Computed values

orthorhombic CaYCuS₃ (Pnma); r2SCAN shifted to the HSE06 gap; refractive index at 589 nm (along a): 2.63; refractive index at 589 nm (along b): 2.64; refractive index at 589 nm (along c): 2.58
monoclinic Pd₆AuBi₃ (C2/m); DFT-r2SCAN; permittivity at 633 nm (ε1): -4.7; permittivity at 633 nm (ε2): 20
HoSe2 (P4/nmm); DFT-r2SCAN; formation energy: -1.78 eV per atom
tetragonal CaZrIr₂Al (I4̄m2); DFT-r2SCAN; permittivity at 633 nm (ε1): 5.2; permittivity at 633 nm (ε2): 19
monoclinic AgVO₃ (P2₁/m); DFT-r2SCAN; electron mass (along b): 1.1 m_e; electron mass (along a): 1.3 m_e; electron mass (normal to the ab plane): 3.9 m_e
rhombohedral K₃Sm₃HfS₈ (R3̄m); DFT-HSE06 (remark: 4f levels left out); calculated band gap: 2.79 eV
monoclinic Rb₂Cd₂Po₂S (C2/m); r2SCAN+rVV10; nearest neighbours (Cd–S): 2.49 Å; nearest neighbours (Cd–Po): 2.94 Å; nearest neighbours (Rb–S): 3.26 Å
monoclinic RuSe₂ (C2/m); r2SCAN+rVV10 shifted to the HSE06 gap; calculated onset above band gap: 0.35 eV; onset of direct absorption at 10 per μm: 1.44 eV; direct absorption at 589 nm: 40 per μm; efficiency of an ideal solar cell 0.5 μm thick by direct absorption: 16.8 %